Simulation summary

At the r2SCAN on r2SCAN+rVV10 geometries level, a surface Ir atom (bonded to 9 Ir, and to Si of the adsorbate; 1.2 Å below the adsorbate-free surface's top heavy atom) beside reacted SiH2I2 (split into HISi (on Ir and O), OH (with O from the slab, with no bond to the surface) and I (on Ir)) on Ir(111)-(2×2)-O (θ = 1/4, fcc sites) (0.98 nm⁻² coverage) (remark: other products may be lower) shows a Bader charge on Ir in the ground state of -0.60 e and a Bader charge on Ir in the core-hole state, including the charge of the hole of -0.72 e.